First-principles data

Sc at a Σ3(110) twist GB in bcc Mo, Mo substitutional site, 1.2 Å off the boundary plane, 1 solute/0.84 nm²
functional: DFT-r2SCAN
remark: this method missed its lab check
E_seg relative to a substitutional site in bulk Mo (negative if bound): 0.13 eV